Computed values

Calculations on the (11-20) facet of wurtzite InSb (thickness t = 4.6 Å) with DFT (LDA) (remark: doubtful: it includes the strain energy of another functional's geometry) yield a surface energy per unit area of 0.4 J/m^2. Calculations on the (10-10) facet of TiCrAlC [P-3m1] (thickness t = 12.8 Å) with DFT-PBE (remark: doubtful) yield a surface energy per unit area of 2.7 J/m^2. Calculations on the (100) facet of Ti3MoN2 [Imm2] (thickness t = 4.1 Å) with DFT-PBE (remark: doubtful: it includes the strain energy of another functional's geometry) yield a surface energy per unit area of 1.7 J/m^2. Calculations on the (100) facet of CuBiOTe [P4/nmm] (thickness t = 10.0 Å) with PBE+rVV10L (remark: doubtful: it includes the strain energy of another functional's geometry) yield a surface energy per unit area of 0.6 J/m^2. Calculations on the (110) surface of zinc-blende GaSb [F-43m] (8.8 Å film) with DFT-PBE yield a surface energy per unit area of 0.4 J/m^2. With rigid-ion Morse (force field), we obtain for the (001) facet of GeSiO4 [P-42_1m] (thickness t = 5.6 Å) a surface energy per unit area of 1.2 J/m^2. With DFT-r2SCAN, we obtain for the (010) facet of RuNiGe2 [Pmn2_1] (thickness t = 16.8 Å) a surface energy per unit area of 2.4 J/m^2. With DFT-PBE, we obtain for the (0001) facet of CrSi2-type HfSn2 (thickness t = 12.8 Å) a surface energy per unit area of 1.2 J/m^2. Calculations on the (010) facet of InGa3As4 [Cm] (thickness t = 6.2 Å) with DFT-PBE yield a surface energy per unit area of 0.5 J/m^2. With SevenNet-0+D3(BJ) (machine-learned potential), we obtain for the (010) facet of BaSeS [Cc] (thickness t = 9.9 Å) a surface energy per unit area of 0.6 J/m^2. With DFT-PBEsol, we obtain for the (110) surface of NiZnSb [F-43m] (6.2 Å film) a surface energy per unit area of 1.1 J/m^2. Calculations on the (0001) facet of dhcp Co (thickness t = 4.0 Å) with MEAM (force field) yield a surface energy per unit area of 2.1 J/m^2. Experiment gives Co (phase not stated) a mean surface energy of 2.282 J/m² (high temperature, printed temperature unit doubtful). Calculations on the (100) facet of θ-Al2O3 [C2/m] (thickness t = 17.4 Å) with DFT-r2SCAN yield a surface energy per unit area of 0.8 J/m^2. Measurements on Al2O3 (phase not stated) find a mean surface energy of 0.9 J/m². With non-SCC DFTB+LJ (tight binding), we obtain for the (10-10) facet of w-BN (thickness t = 6.6 Å) a surface energy per unit area of -2.0 J/m^2. Calculations on the (111) facet of body-centered cubic Nb (thickness t = 6.7 Å) with PET-MAD-S 1.6 (machine-learned potential) yield a surface energy per unit area of 2.7 J/m^2. In experiments on Nb (Im-3m), the mean surface energy is 2.1 J/m² (high temperature, printed temperature unit doubtful). With SevenNet-l3i5 (machine-learned potential), we obtain for the (001) surface of rock-salt SnTe [Fm-3m] (18.9 Å film) a surface energy per unit area of 0.1 J/m^2. With DFT-PBEsol, we obtain for the (010) facet of Hg2ZnSSe2 [Cm] (thickness t = 8.5 Å) (remark: doubtful: it includes the strain energy of another functional's geometry) a surface energy per unit area of 0.3 J/m^2. Calculations on the (001) facet of B1 CaSe (thickness t = 5.9 Å) with DFT-PBEsol yield a surface energy per unit area of 0.4 J/m^2. Calculations on the (11-20) surface of SrCa3O4 [R-3m] (5.2 Å film) with SevenNet-l3i5 (machine-learned potential) yield a surface energy per unit area of 1.5 J/m^2. Calculations on the (001) facet of alpha-LaC2 (thickness t = 9.8 Å) with DFT-r2SCAN yield a surface energy per unit area of 0.9 J/m^2. With DFT-PBEsol, we obtain for the (11-20) facet of CsNaF2 [R-3m] (thickness t = 9.5 Å) a surface energy per unit area of 0.3 J/m^2. Calculations on the (100) surface of C54 TiSi2 [Fddd] (5.9 Å film) with DFT-PBEsol yield a surface energy per unit area of 2.4 J/m^2. With DFT-r2SCAN, we obtain for the (11-20) facet of K2PtSi2 [P-3m1] (thickness t = 8.6 Å) (remark: doubtful: the cells may differ in a second way, such as a distortion that only some of them made, so their differences needn't come from the stated change) a surface energy per unit area of 0.2 J/m^2. With DFT-PBE, we obtain for the (11-20) facet of CoPd [R-3m] (thickness t = 5.4 Å) a surface energy per unit area of 1.7 J/m^2. Calculations on the (010) facet of GaAlAs2 [Cm] (thickness t = 8.0 Å) with PET-MAD-S 1.6 (machine-learned potential) yield a surface energy per unit area of 0.8 J/m^2. Calculations on the (001) facet of bcc Fe [Im-3m] (thickness t = 21.2 Å) with MEAM (force field) yield a surface energy per unit area of 2.5 J/m^2. Measurements on Fe (Im-3m) find a mean surface energy of 2.1 J/m² (generally measured just below the melting point). With MACE-MPA-0 (machine-learned potential), we obtain for the (10-10) surface of NiAs-type CrTe [P63/mmc] (3.6 Å film) a surface energy per unit area of 0.4 J/m^2. With MACE-MPA-0 (machine-learned potential), we obtain for the (110) facet of TiSnSe4 [Imma] (thickness t = 7.8 Å) a surface energy per unit area of 0.2 J/m^2. With DFT-PBE, we obtain for the (11-20) facet of EuGe2 [P6/mmm] (thickness t = 4.4 Å) a surface energy per unit area of 0.7 J/m^2. Calculations on the (110) facet of Na2SeO [P4/mmm] (thickness t = 4.1 Å) with MACE-MPA-0 (machine-learned potential) yield a surface energy per unit area of 0.4 J/m^2. With DFT-PBEsol, we obtain for the (110) facet of CuAu-type NaBi (thickness t = 14.4 Å) (remark: doubtful) a surface energy per unit area of 0.3 J/m^2. Calculations on the (010) facet of In4P3As [Cm] (thickness t = 10.5 Å) with DFT-PBEsol yield a surface energy per unit area of 0.6 J/m^2.